crystal  space group  method  mean electron mass [electron masses]
tetragonal SnAl$_2$ZnAs$_4$  I$\bar{4}$2m  HSE06  0.10